Computed values

IrGe4 (space group P3121), Ag substituting for Ir, 1 in 6 by hybrid DFT (HSE06) -> density of states N(E) averaged over approximately E_F ± 0.4 eV 0.176 states/eV per atom
SrMg6In2 (space group P4/mmm) by DFT (r2SCAN) -> density of states N(E) averaged over approximately E_F ± 0.4 eV 0.385 states/eV per atom
Mg14InBi (space group P4/mmm), neutral interstitial Mg (Mg_i), calculated in a cell of 32 atoms by hybrid DFT (HSE06) -> density of states N(E) averaged over approximately E_F ± 0.4 eV 0.359 states/eV per atom
ScNi2Ag (space group P4/mmm), Lu substituting for Sc (Lu_Sc), 12.5% Lu doping by DFT (r2SCAN) (remark: doubtful: differences from other cells or methods may come from unequal k-meshes, smearings or other settings) -> density of states N(E) averaged over approximately E_F ± 0.4 eV 0.396 states/eV per atom
Ca2Rh3P (space group R-3m), neutral vacancy on the P sublattice (V_P), calculated in a cell of 24 atoms by DFT (r2SCAN) -> density of states N(E) averaged over approximately E_F ± 0.4 eV 0.470 states/eV per atom
Pd7Ge (space group Fm-3m), Sn substituting for Ge (Sn_Ge), substitution level 1/4 by DFT (PBEsol) -> density of states N(E) averaged over approximately E_F ± 0.4 eV 1.117 states/eV per atom
Ta2Pt3S2Se8 (space group C2/m) by MS0 -> density of states N(E) averaged over approximately E_F ± 0.4 eV 0.287 states/eV per atom
Sr3Mg4Y (space group P4/mmm), neutral Sr-on-Y antisite, 32-atom cell by SCAN+rVV10 -> density of states N(E) averaged over approximately E_F ± 0.4 eV 0.866 states/eV per atom
Co4Ni3Ag (space group P2/m) by DFT (r2SCAN) -> density of states N(E) averaged over approximately E_F ± 0.4 eV 0.895 states/eV per atom, spin polarisation near the Fermi level -69.87 %, maximum site-projected spin moment 2.034 μB
1T-tantalum(IV) sulfide, Zr substituting for Ta (Zr_Ta), 11.1% Zr doping by DFT-LDA -> density of states N(E) averaged over approximately E_F ± 0.4 eV 0.451 states/eV per atom
Mg2Ni3As (space group R-3m), Zn substituting for Ni (Zn_Ni), substitution level 1/12 by AM05 -> density of states N(E) averaged over approximately E_F ± 0.4 eV 0.501 states/eV per atom
Hf5TiN6 (space group P2/m) by DFT-LDA -> density of states N(E) averaged over approximately E_F ± 0.4 eV 0.333 states/eV per atom